Calculated properties

We ran HSE06 on C5H12CuN2O4 (#2) and found that its calculated VBM–CBM gap is 3.96 eV.
When Al3Pt2Mg2 (#12) is calculated with r2SCAN, the formation enthalpy is -0.83 eV atom⁻¹.
We ran r2SCAN+U on Co7Te4O12Br6 (#15) and found that its m_h* (∥ b) is 3.0 m_e, its hole effective mass m_h* at 2° from [001] is 8.5 m_e and its effective mass of holes at 2° to the bc-plane normal is 20 m_e.
When TlRbPSe4 (#11) is calculated with r2SCAN+rVV10, the DOS at E_F is 0.56 per eV per atom.
We ran r2SCAN on Y3Ga2 (P4/mbm) and found that its absorption cross section per unit volume of a small sphere in water from 400 to 700 nm is 26 μm²/μm³ and its absorption cross section per unit volume of a small sphere in water from 700 to 1350 nm is 5.3 μm²/μm³.
When CuTe (#164) is calculated with r2SCAN+rVV10, the DOS at E_F is 0.52 per eV per atom.
When Al2ZnMn (#139) is calculated with r2SCAN, the Mn 3d orbital occupancy per atom is 5.9, the centroid of the occupied Mn 3d PDOS (E_F = 0) is -2.35 eV, the Zn 3d orbital occupancy per atom is 9.9, the centroid of the occupied Zn 3d PDOS (E_F = 0) is -7.78 eV, the Al 3p orbital occupancy per atom is 2.7 and the centroid of the occupied Al 3p PDOS (E_F = 0) is -3.97 eV.
When Ho2Al3Ge4 (Cmce) is calculated with r2SCAN, the formation enthalpy is -0.45 eV atom⁻¹.